Ni3PdSi4 in Pm was studied in GFN1-xTB (tight binding) (remark: doubtful: it relaxed to a cell whose proportions differ from the given one's by over 8%), where its G_VRH equals 26.72 GPa, its Hill-averaged Young's modulus equals 73.66 GPa, its Poisson's ratio (Voigt–Reuss–Hill average) equals 0.378, its aggregate compressional wave velocity VP equals 4.892 km s⁻¹, its aggregate shear-wave velocity VS equals 2.164 km s⁻¹ and its Debye temperature from elastic constants equals 299.1 K.
Within rev-vdW-DF2, Mo3WSe4Te4 in Pm (+0.75% (001) biaxial strain) is found to have a cell volume per atom of 23 Å3/atom.
Within PBEsol, NiAs-type molybdenum mononitride in P6_3/mmc (+1% uniaxial strain parallel to [11-20]) is found to have a cell length c of 5.627 Å, a crystal density of 9.271 g/cc, an average distance from each atom to its closest neighbor of 2.160 Å, a minimum first-shell coordination distance d_min of N of 2.160 Å, a d_max from N to its first coordination shell of 2.163 Å and an average transverse strain of -0.246 %. Experimentally, unstrained MoN (hexagonal) has a density of 9.2 g/cm³ (298 K).
Within PBE, AlIn2N3 in R3 is found to have a wavenumber of the lowest-lying optical phonon at the Brillouin zone centre (negative if imaginary) of 95.46 cm^-1.